DFT results

| Crystal | System | Theory | Remark | Result |
|---|---|---|---|---|
| zinc-blende SiGe | $\mathrm{V_{Ge}}$ center, an ordered alloy, charge -1, spin 1/2, about Cs symmetry, nucleus: Si with 4 Ge at 2.40 Å, 4.1 Å from the atom with the most spin, mean of 2 alike | r²SCAN on HSE06 geometries | a lower, rearranged state exists; the state is in doubt; the ground state is unsure | spin-up minus spin-down electron count in the atom's Voronoi cell 0.019 electrons |
| β-Si3N4(0001) with 6.0 NH2 and 6.0 NH per nm² | C atom (bonded to 3 H and Zn; one of 2 alike) of intact adsorbed ZnMe2, coverage 0.67 per nm² | PBEsol ΔSCF on r²SCAN+rVV10 geometries | not checked against measurements | core-level C 1s binding-energy shift (relative to C bonded to 3 H and Zn in gaseous ZnMe2) -2.38 eV |
| the reaction CCHCHCHC* → CCHCHCC* + H* on Ru(10-15) | - | RPBE//rev-vdW-DF2 | not checked against measurements | ΔE of reaction with adsorbates at infinite separation 0.19 eV |
| amorphous In-Ga mixed oxide with a molar In-to-Ga ratio of 3:1 | O atom (neighbours In at 2.17 Å (which has 4 O), In at 2.20 Å (6 O), In at 2.21 Å (5 O), In at 2.42 Å (5 O); 2.63 Å from the defect) at an O vacancy (charge 0; the missing O was bonded to 3 In; nearest metals In at 1.8 Å, In at 2.2 Å, In at 2.3 Å, In at 2.8 Å and Ga at 3.8 Å) | LAK with a full core hole on r²SCAN geometries | such values missed their lab check; a learned potential made the glass | chemical shift of the O K absorption edge onset vs. the same atom with the defect absent -0.54 eV; O K-edge XANES centroid shift (same atom, with defect minus without) -0.26 eV |
| Ne + Cl system (two neutral atoms in free space) | lowest-lying state found, rV(r)/(Z_1Z_2) in atomic units | scalar-relativistic r²SCAN | not checked against measurements | V(r)/[Z₁Z₂e²/(4πε₀r)] at a separation of 1.5 Å 0.00380; V(r)/[Z₁Z₂e²/(4πε₀r)] at a separation of 1.6 Å 0.00279; V(r)/[Z₁Z₂e²/(4πε₀r)] at a separation of 1.8 Å 0.00142; V(r)/[Z₁Z₂e²/(4πε₀r)] at a separation of 2 Å 0.000681; V(r)/[Z₁Z₂e²/(4πε₀r)] at a separation of 2.2 Å 0.000302; V(r)/[Z₁Z₂e²/(4πε₀r)] at a separation of 2.4 Å 0.000118 |
| AlN (aluminum nitride) | $\mathrm{Mo_{i}}$ center | DD-RSH-CAM | a lower state may be missing; less sure for a partly filled d or f shell; an unsure finite-size correction; the guest may have taken a host atom's site; this method missed its lab check | (+5/+4) defect level above the top of the valence band 0.37 eV; (+5/+4) defect level below the bottom of the conduction band 6.03 eV |
| clean (111) surface of copper | P atom (bonded to 3 H, and to Cu of the surface) of intact adsorbed PH3, coverage 1.14 × 10¹⁴ cm⁻² | r²SCAN+rVV10 | - | d(P–H) 1.41 Å; interatomic distance of the P-Cu bond (adsorbate to substrate) 2.22 Å; Δz above the uppermost heavy atom of the adsorbate-free surface 2.3 Å |
| amorphous SiO$_2$ film surface with an areal OH density of 4.1/nm² | reaction O-[C8H11O2Si]* + MoCl5 → O-MoCl4* + [C8H11O2Si]Cl at a full inhibitor layer of trimethoxy(phenyl)silane (bound by SiPh(OMe)3 + H* → SiC8H11O2* + CH4O; 2.1 per nm²), 1.45 nm² supercell | r²SCAN+rVV10 | an unconfirmed saddle; one patch of a glass that a learned potential made; the slab has a lower form | reacting Si···Cl separation at the transition state 2.43 Å; reacting Mo···O separation at the transition state 2.04 Å; reacting Si···O separation at the transition state 2.18 Å; reacting Mo···Cl separation at the transition state 2.42 Å |